First-principles data

Compound & Space group & Method & Modulus of rigidity [GPa] & Elastic modulus (E) [GPa] & Poisson's ratio ν & Density [g cm⁻³] & Bulk modulus [GPa] & Universal anisotropy factor A$_{U}$ \\
\hline
Ta$_{4}$Nb$_{3}$Mn & P4/mmm & r2SCAN & 57.7 & 158 & 0.37 & 12.9 & 199 & 0.07 \\
BiCu(PO$_{4}$)$_{2}$ & P2$_{1}$/m & r2SCAN & 24.1 & 56.3 & 0.17 & 4.96 & 17.9 & 2.7 \\
NbMnSi & P$\bar{6}$2m & r2SCAN & 109 & 266 & 0.22 & 6.78 & 157 & 0.71 \\
MgRh3In3 & R-3m & r2SCAN & 56.4 & 148 & 0.31 & 8.92 & 132 & 0.67 \\
A-type thulium oxyorthosilicate & - & r2SCAN & 51.5 & 135 & 0.31 & 7.68 & 87.4 & 4.8 \\
Pt$_{3}$Ga$_{4}$ & C2/m & r2SCAN & 28.5 & 77.5 & 0.36 & 11.4 & 91.1 & 1.2 \\
Sc2SbP & P63/mmc & r2SCAN & 51.4 & 128 & 0.25 & 4.58 & 84.5 & 0.47 \\
DyNiAl$_{4}$ & Cmcm & r2SCAN & 66.6 & 164 & 0.23 & 5.37 & 101 & 0.34 \\
SrCaPd5As2 & P4/mmm & r2SCAN & 28.3 & 72.5 & 0.28 & 7.92 & 53.8 & 1.7 \\
Hf3RhSi3 & Cmcm & r2SCAN & 111 & 275 & 0.24 & 10.4 & 178 & 0.21 \\
SrLa$_{2}$YSe$_{4}$ & P2/m & r2SCAN+rVV10 & 38.1 & 96.8 & 0.27 & 5.86 & 70.0 & 2.2 \\
GdNiC$_{2}$ & Amm2 & r2SCAN & 100 & 249 & 0.24 & 8.01 & 154 & 0.35 \\
GdRhIn2 & Cmcm & r2SCAN & 30.5 & 82.6 & 0.35 & 9.30 & 93.4 & 2.5 \\
Y$_{2}$Au$_{2}$Bi & P4/mbm & r2SCAN+rVV10 & 27.3 & 74.3 & 0.36 & 10.7 & 88.9 & 0.33 \\
Ti2MnRh & P4/mmm & r2SCAN & 99.6 & 257 & 0.29 & 7.65 & 206 & 0.42 \\
Fe$_{4}$AlGe & C2/m & r2SCAN & 70.8 & 184 & 0.30 & 7.20 & 152 & 3.5 \\